crystal & system & functional & remark & acceptor ionization energy (-/0) [eV] & transition level ε(-/0) measured down from the CBM [eV] \\
\hline
zinc-blende Ge0.5Si0.5 & Fe_Si defect & r2SCAN with HSE06 band edges & further charges may be stable & 0.68 & 0.42 \\